Simulation summary

ferroelectric LiNbO3 (R3c), (11-20) surface, 10.3 Å film
functional: RPBE
ionization energy: 6.79 eV

ordered Mg0.5Cd0.25Zn0.25O(110) surface (P4mm), 6.6 Å thick film
functional: PBE
ionization energy: 4.90 eV

beta-GaAlO3 (C2/m), (100) surface, 11.8 Å film
functional: WC
ionization energy: 7.02 eV

Pb2SnSe3(100) surface (Immm), 8.5 Å thick film
functional: RPBE
ionization energy: 4.18 eV